{"compound": "Cs2TiF6", "space_group": "P-3m1", "system": "+2.4% axial strain in the [1-100] direction", "method": "DFT-HSE06", "calculated band gap Eg [eV]": 7.1}